Computed values

PBEsol on HSE06 bands with spin–orbit coupling run on tetragonal InSc2YN4 in I4/mmm (remark: doubtful) finished: electron mobility μ_e in the c direction at 300 K = 51.60 cm2/V·s
PBEsol on HSE06 bands with spin–orbit coupling run on rhombohedral BTe in R-3m (remark: doubtful) finished: electron mobility μ_e in the c direction at 300 K = 190.6 cm2/V·s, p-type carrier mobility at 300 K (orientational average) = 572.4 cm2/V·s, 300 K hole mobility along the crystallographic c axis = 570.5 cm2/V·s
PBEsol on HSE06 bands with spin–orbit coupling run on chalcopyrite BeSiN2 in I-42d (remark: doubtful) finished: electron mobility μ_e in the c direction at 300 K = 787.8 cm2/V·s
PBEsol on HSE06 bands with spin–orbit coupling run on tetragonal ordered In0.75Ga0.25N in I-42m (remark: doubtful) finished: electron mobility μ_e in the c direction at 300 K = 3163 cm2/V·s, mobility of electrons along the normal to the strained plane at T = 300 K = 3163 cm2/V·s, 300 K hole mobility along the crystallographic c axis = 64.33 cm2/V·s, hole drift mobility perpendicular to the plane of strain (T = 300 K) = 64.33 cm2/V·s
PBEsol on HSE06 bands with spin–orbit coupling run on trigonal InSi2HS in P3m1 finished: electron mobility μ_e in the c direction at 300 K = 272.1 cm2/V·s, p-type carrier mobility at 300 K (orientational average) = 62.66 cm2/V·s, in-plane (ab) hole mobility at 300 K = 93.93 cm2/V·s, 300 K hole mobility along the crystallographic c axis = 0.138 cm2/V·s
PBEsol on HSE06 bands with spin–orbit coupling run on tetragonal Ge5C3 in I-42m finished: electron mobility μ_e in the c direction at 300 K = 2676 cm2/V·s